When a shorted capacitor of polar (Pca21) HfO2 (111) between Re(0001) electrodes (6 cation planes thick, hcp Re strained to fit the film, abrupt single-domain model, polarization counted from cubic fluorite, planes counted from the interface that the polarization points away from) is calculated with r2SCAN+rVV10 (remark: not checked against measurements), the out-of-plane polar offset Δz(cation–anion) at cation plane 1 is 0.15 Å, the out-of-plane polar offset Δz(cation–anion) at cation plane 2 is 0.18 Å, the out-of-plane polar offset Δz(cation–anion) at cation plane 3 is 0.18 Å, the out-of-plane polar offset Δz(cation–anion) at cation plane 4 is 0.18 Å, the out-of-plane polar offset Δz(cation–anion) at cation plane 5 is 0.17 Å and the out-of-plane polar offset Δz(cation–anion) at cation plane 6 is 0.24 Å.

We ran r2SCAN+rVV10 on FE Hf0.5Zr0.5O2(111) (Pca2_1) between (111)-oriented iridium plates with no voltage across them (6 cation planes thick, ordered alloy, fcc Ir strained to fit the film, abrupt single-domain model, polarization counted from cubic fluorite, polarized from bottom to top, with one O vacancy just above cation plane 4 from the bottom (by its place in the cubic fluorite), on a site that is threefold in the bulk, one per 45 Å², neutral cell, planes counted from the interface that the polarization points away from) (remark: not checked against measurements; the defect may be spread over several sites) and found that its out-of-plane polar offset Δz(cation–anion) at cation plane 1 is -0.18 Å, its out-of-plane polar offset Δz(cation–anion) at cation plane 2 is -0.11 Å, its out-of-plane polar offset Δz(cation–anion) at cation plane 3 is -0.09 Å, its out-of-plane polar offset Δz(cation–anion) at cation plane 4 is 0.06 Å, its out-of-plane polar offset Δz(cation–anion) at cation plane 5 is 0.19 Å and its out-of-plane polar offset Δz(cation–anion) at cation plane 6 is 0.27 Å.

We ran r2SCAN+rVV10 on a shorted MIM structure with cobalt-terminated CoAl(001) plates and a (001)-oriented P4mm KNbO3 insulator (16 cation planes thick, NbO2 bottom and KO top terminations, CoAl electrodes in the CsCl structure coherently strained to the film, atomically sharp monodomain model, upward polarization (toward the top interface), layer index counted from the interface P points away from) (remark: not checked against measurements) and found that its out-of-plane polar offset Δz(cation–anion) at cation plane 1 is 0.05 Å, its out-of-plane polar offset Δz(cation–anion) at cation plane 2 is 0.10 Å, its out-of-plane polar offset Δz(cation–anion) at cation plane 3 is 0.12 Å, its out-of-plane polar offset Δz(cation–anion) at cation plane 4 is 0.08 Å, its out-of-plane polar offset Δz(cation–anion) at cation plane 5 is 0.13 Å and its out-of-plane polar offset Δz(cation–anion) at cation plane 6 is 0.08 Å.

We ran r2SCAN+rVV10 on a shorted capacitor of tetragonal (P4mm) PbTiO3 (001) between Ag(001) electrodes (16 cation planes thick, ending in TiO2 below and PbO above, fcc Ag strained to fit the film, abrupt single-domain model, polarized toward the top interface, reached by spontaneous reversal from the opposite polarity, planes counted from the interface that the polarization points away from) (remark: not checked against measurements; the electrode is strained by up to 5.0%) and found that its out-of-plane polar offset Δz(cation–anion) at cation plane 1 is 0.32 Å, its out-of-plane polar offset Δz(cation–anion) at cation plane 2 is 0.30 Å, its out-of-plane polar offset Δz(cation–anion) at cation plane 3 is 0.29 Å, its out-of-plane polar offset Δz(cation–anion) at cation plane 4 is 0.35 Å, its out-of-plane polar offset Δz(cation–anion) at cation plane 5 is 0.27 Å and its out-of-plane polar offset Δz(cation–anion) at cation plane 6 is 0.35 Å.